Simulation summary

C5H9F4Hg2NO2 [P1]; rVV10; ΔHf: -0.69 eV per atom
wolframite-type GaTaO4 [P2/c]; DFT (PBEsol); ΔHf: -2.53 eV per atom
LiGaC [P63/mmc]; DFT (PBEsol); ΔHf: 0.23 eV per atom
AlBN₂ [P3m1]; DFT-LDA (remark: doubtful: it includes the strain energy of another functional's geometry); ΔHf: -0.69 eV per atom
BaAs₂O₆ [C2/c]; r2SCAN meta-GGA; ΔHf: -1.94 eV per atom
V₂CrB₆ [P6/mmm]; MACE-MPA-0 (machine-learned potential); ΔHf: -0.63 eV per atom
ScZrSnN [P6̄m2]; DFT (PBEsol); ΔHf: -1.38 eV per atom
Zn₆LaSc [P4/mmm]; PET-OMAD-S (machine-learned potential); ΔHf: -0.21 eV per atom
Nb3VAu2 [P-1]; PET-OMAD-S (machine-learned potential); ΔHf: -0.08 eV per atom
ordered Ga₀.₅Al₀.₅Sb₀.₆₂₅As₀.₃₇₅ [P3m1]; r²SCAN+rVV10 (remark: doubtful: it includes the strain energy of another functional's geometry); ΔHf: -0.28 eV per atom
Ti2V2C3N [R-3m]; r2SCAN meta-GGA; ΔHf: -1.06 eV per atom
CoAg4Al3 [R3m], spins ferromagnetic; r2SCAN meta-GGA; ΔHf: -0.05 eV per atom
TeAsBr [P3m1]; vdW-DF-cx; ΔHf: -0.49 eV per atom
Mn₂Ag₂AsS₆ [C2/c]; r2SCAN meta-GGA (remark: doubtful); ΔHf: -0.46 eV per atom
DyNiAl₂ [Cmcm]; DFT (PBEsol); ΔHf: -0.62 eV per atom
HfNi₃Si₄ [Pm]; r²SCAN-L; ΔHf: -0.35 eV per atom
ordered IrGe₀.₅Si₀.₅ [P4/nmm]; HSE06 hybrid DFT (remark: doubtful: it includes the strain energy of another functional's geometry); ΔHf: -0.37 eV per atom
ordered In₀.₂₅Ga₀.₅Al₀.₂₅Sb [P4̄2m]; SOGGA11; ΔHf: -0.02 eV per atom
Y₂Cu₂S [P6̄m2]; DFT-LDA (remark: doubtful: it includes the strain energy of another functional's geometry); ΔHf: -0.92 eV per atom
MgBeSnPbP₄ [Aem2]; r2SCAN meta-GGA; ΔHf: -0.20 eV per atom
AgCo₂SbTe₄ [I4̄2m]; DFT-LDA (remark: doubtful: it includes the strain energy of another functional's geometry); ΔHf: 0.27 eV per atom
SrPdSb [P6₃/mmc]; DFT (PBEsol); ΔHf: -0.88 eV per atom
UPdSb₂ [P4/nmm]; BLYP (remark: doubtful: it includes the strain energy of another functional's geometry); ΔHf: -0.30 eV per atom
PtAuS2 [P2/m]; MACE-MPA-0 (machine-learned potential); ΔHf: -0.17 eV per atom